Calculated properties

Task: estimate the r2SCAN+rVV10//rev-vdW-DF2 result for the reaction AlH2(Me-amd)* → AlH(Me-amd)* + H* on Al/Sc-terminated Al3Sc(111) (Me-amd: N,N'-dimethylacetamidinate) (remark: this method puts whole depositions too far uphill).
Answer: ΔE$_{rxn}$ (species adsorbed separately) -0.81 eV

Task: estimate the RPBE//rev-vdW-DF2 result for Zn(C$_2$H$_5$)Cl(ads) → Zn(C$_2$H$_5$)(ads) + Cl(ads) on the Ir(111) surface (remark: this method puts whole depositions too far uphill; a bond is so stretched that an adsorbate may be little more than its pieces).
Answer: ΔE$_{rxn}$ (species adsorbed separately) -0.14 eV

Task: estimate the r2SCAN+rVV10 result for the etch step (*Si)GeH2(OH) → *Si(OH) + GeH2(g) (GeH2 leaving) on Si(111), with one H on each top Si atom (1.15 nm² cell) (remark: this method missed its lab check on desorption).
Answer: reaction energy to separated products 1.67 eV

Q: What does RPBE//rev-vdW-DF2 give for CH$_2$C(ads) → CHC(ads) + H(ads) on the Ru(0001) surface (remark: not checked against measurements)?
A: The ΔE$_{rxn}$ (species adsorbed separately) is 0.05 eV.

Task: estimate the optB88-vdW//r2SCAN+rVV10 result for the reaction Hf(OtBu)4 → Hf(OtBu)3* + OtBu* (Hf(OtBu)4 = tetrakis(tert-butoxo)hafnium) on hydroxylated monoclinic ZrO$_2$($\bar{1}$11) facet bearing 4.5 bridging OH groups per square nanometer (cell footprint 1.33 nm²) (remark: not checked against measurements).
Answer: ΔE, separated reactants → adsorbed products -2.05 eV

Q: What does ωB97M-V//r2SCAN+rVV10 give for the reaction O-AlMe2* + H2O → O-AlMe(OH)* + CH4 (co-reactant's ligand exchange; following O-H* + AlMe3 → O-AlMe2* + CH4; the grafted Al is bonded to one O and one OH of the surface) on amorphous InGaZnO$_4$ with 6.9 OH groups per square nanometer (cell cross-section 1.16 nm² parallel to the surface) (remark: not checked against measurements; one patch of a glass that a learned potential made; other bonds change too)?
A: The E(separated products) − E(separated reactants) is -0.73 eV, the reaction energy from separated reactants to adsorbed products, before desorption is -0.90 eV and the energy needed to release the adsorbed product into the gas phase is 0.17 eV.

Task: estimate the optB88-vdW//rev-vdW-DF2 result for CH$_3$O* → CH$_3$* + O* on the Si-terminated Mo$_3$Si(110) surface (remark: not checked against measurements).
Answer: ΔE$_{rxn}$ (species adsorbed separately) -0.72 eV

Task: estimate the r2SCAN+rVV10//rev-vdW-DF2 result for the reaction Ta(N(CH3)2)(NH)* → Ta(N(CH3)2)* + NH* on N-terminated ε-TaN(10-11) (remark: this method puts whole depositions too far uphill).
Answer: ΔE$_{rxn}$ (species adsorbed separately) 0.35 eV

Q: What does RPBE//rev-vdW-DF2 give for the reaction Al(N(CH3)2)3I* → Al(N(CH3)2)3* + I* on Al-terminated Al3Ta(110) (remark: this method puts whole depositions too far uphill)?
A: The ΔE$_{rxn}$ (species adsorbed separately) is -0.82 eV.

Q: What does r2SCAN+rVV10 give for the reaction H* + H* → H2(g) (recombinative desorption) at the two atoms of the upper terrace's last dimer (Si-H and Ge-H) on otherwise bare Si(001)-2×1 surface with rebonded SB-type steps (cell cross-section 4.73 nm² parallel to the surface) (remark: not checked against measurements; a structure isn't fully relaxed; the steps were kept buckled, though a level form with spins is lower in some methods)?
A: The ΔE$_{rxn}$ (adsorbed products, before desorption) is 1.72 eV.

Q: What does rev-vdW-DF2//r2SCAN+rVV10 give for the reaction [C2H3O2]* + HfCp2Me2 → Me* + [C2H3O2]Hf(C5H5)2Me* (HfCp2Me2 = bis(cyclopentadienyl)dimethylhafnium) at a full inhibitor layer of acetic acid (bound by AcOH + OH* → C2H3O2* + H2O; 6.7 per nm²) on amorphous HfO2 with 6.7 OH per nm² (1.19 nm² cell) (remark: not checked against measurements; one patch of a glass that a learned potential made)?
A: The ΔE, separated reactants → adsorbed products is 1.05 eV.

Task: estimate the ωB97M-V//r2SCAN+rVV10 result for the reaction Ru(CO)3(tmm·H)* + H2 → Ru(CO)2(tmm·H)(H2)* + CO on amorphous Al$_2$O$_3$ surface with 7.2 OH groups per nm² after Ru(tmm)(CO)$_3$ reacts with O-H* to form O-Ru(CO)$_3$(tmm·H)* (cell footprint 1.11 nm²) (remark: not checked against measurements; one patch of a glass that a learned potential made; the precursor's own reaction is doubtful; the slab has a lower form).
Answer: ΔE, separated reactants → adsorbed products 0.57 eV, E(separated products) − E(separated reactants) 0.83 eV and energy cost of desorbing the volatile by-product 0.25 eV

Q: What does r2SCAN+rVV10 give for the reaction Si-CH3 + HBr → Si-Br + CH4 of one molecule with one Si-CH3 bond in carbon-doped oxide (SiCOH) with two CH3 for every three Si (amorphous Si$_{27}$C$_{18}$O$_{45}$H$_{54}$ model) (a single typical 1.85 Å bond between the attacked Si (bound to 3 O, 1 C) and the leaving C (bound to 3 H, 1 Si, angles to the bond 108°, 112°, 113°)) (remark: this method missed its lab check on reaction energies; the glass is a bond-switching model)?
A: The reaction energy (relative to the gas-phase molecule and pristine glass, by-product in the gas phase, negative if exothermic) is -1.01 eV.

Q: What does RPBE//rev-vdW-DF2 give for WO$_2$(ads) → WO(ads) + O(ads) on the W(110) surface (remark: this method puts whole depositions too far uphill)?
A: The ΔE$_{rxn}$ (species adsorbed separately) is 0.31 eV.

Task: estimate the optB88-vdW//rev-vdW-DF2 result for I abstraction from adsorbed cyclo[C(CH$_2$CH$_3$)(SiI$_3$)CHCHCHCH] giving adsorbed cyclo[C(CH$_2$CH$_3$)(SiI$_2$)CHCHCHCH] and adsorbed I on Ru/Si-terminated CsCl-type RuSi(110) (remark: not checked against measurements).
Answer: ΔE$_{rxn}$ (species adsorbed separately) -1.97 eV

Q: What does rev-vdW-DF2 give for the reaction Mo(N(CH3)2)* → Mo(CH3NCH2)* + H* on Mo(321) (remark: this method puts whole depositions too far uphill)?
A: The ΔE$_{rxn}$ (species adsorbed separately) is -0.74 eV.

Task: estimate the r2SCAN+rVV10//rev-vdW-DF2 result for OH(ads) → H(ads) + O(ads) over Rh(111) at 6.0 nm⁻² CH$_3$C precoverage (1.01 nm² of surface per periodic cell) (remark: not checked against measurements; the slab's lower magnetic state isn't used).
Answer: ΔE$_{rxn}$ (species adsorbed separately) -0.25 eV

Q: What does rev-vdW-DF2 give for CH$_3$CO* + O* -> CH$_2$CO* + OH* on Ni (111) (remark: not checked against measurements)?
A: The ΔE$_{rxn}$ (species adsorbed separately) is 0.42 eV.

Task: estimate the r2SCAN+rVV10//rev-vdW-DF2 result for the reaction SiHI3* → SiHI2* + I* on Si-terminated CoSi2(111) (remark: not checked against measurements).
Answer: ΔE$_{rxn}$ (species adsorbed separately) -1.63 eV

Task: estimate the r2SCAN+rVV10 result for the etch step *AlF2 + HF(g) → *AlF2-F + H (on 1 N) (HF splitting its H-F bond) on AlN(0001), with three F for every four top Al atoms (computational cell spanning 1.00 nm² in the surface plane) (remark: not checked against measurements; other bonds change too; the polar slab has an unscreened field; the product isn't quite the equation's).
Answer: reaction energy from separated reactants to product -1.30 eV

Q: What does rev-vdW-DF2 give for the reaction Ti(cyclo[CCHCHCHCH])(CH3)2(Cp)* → Ti(CH3)2(Cp)* + cyclo[CCHCHCHCH]* on Si-terminated C54-TiSi2(111) (remark: this method puts whole depositions too far uphill; the surface itself rearranges)?
A: The ΔE$_{rxn}$ (species adsorbed separately) is 0.24 eV.

Q: What does HSE06-D3(BJ)//r2SCAN+rVV10 give for the reaction Sb (adatom) + Ge (top layer) → Sb (top layer) + Ge (adatom) (an adatom's exchange into the top layer) on clean Si(001)-(2×1) surface with Ge as the topmost atomic layer (cell cross-section 2.36 nm² parallel to the surface) (remark: not checked against measurements)?
A: The energy of reaction is -0.06 eV.

Q: What does r2SCAN+rVV10//rev-vdW-DF2 give for the conversion of adsorbed AlH$_3$Br and adsorbed TiBr$_3$ into adsorbed TiHBr$_3$ and adsorbed AlH$_2$Br on Al-terminated Al$_3$Ti(110) (remark: this method puts whole depositions too far uphill; may include the slab's own magnetism; the program warned about an electronic state)?
A: The ΔE$_{rxn}$ (species adsorbed separately) is -0.35 eV.

Task: estimate the RPBE//rev-vdW-DF2 result for CH$_2$C(ads) → CHC(ads) + H(ads) on NiAl(110) with mixed Al/Ni termination (remark: not checked against measurements).
Answer: ΔE$_{rxn}$ (species adsorbed separately) 0.39 eV